| Formula | Space group | Method | Remark | Result |
|---|---|---|---|---|
| Ti8C7 | #2 | r2SCAN meta-GGA | - | bulk modulus B 227 GPa |
| MnPd15S16(1 1 0) surface | #82 | r2SCAN meta-GGA | - | surface energy per unit area 0.89 J m-2 |
| Sr32RhSn15 | Im-3m | r2SCAN meta-GGA | - | mass per unit volume 3.85 g cm⁻³; decomposition energy ΔE_d (compound minus competing phases) 35 meV/atom; cohesive energy (E_coh) 3.01 eV per atom; total DOS at the Fermi energy 0.30 per eV per atom |
| chalcopyrite BeSnAs2(2 1 1) surface | - | r2SCAN meta-GGA | - | surface energy per unit area 0.88 J m-2 |
| Sr2Sc2O5(2 0 -1) surface | #12 | r2SCAN meta-GGA | perhaps lowered by a distortion | surface energy per unit area 0.90 J m-2 |
| CaSb2Br2 | R-3m | vdW-DF3-opt2 | - | E_f -1.20 eV per atom |
| LiTl5Ag4S10 | #82 | r2SCAN+rVV10 | - | modulus of rigidity (G) 12 GPa; E 34 GPa |
| SrHf2N3 | #164 | GGA-PBEsol | - | surface energy of the most stable facet and termination 1.24 J m-2; Φ (lowest-energy face, lowest-energy termination) 3.09 eV |